First-principles data

Task: estimate the GW (G0W0 from r²SCAN) result for ScAlPAs [Cm].
Answer: calculated direct gap Eg,dir 2.237 eV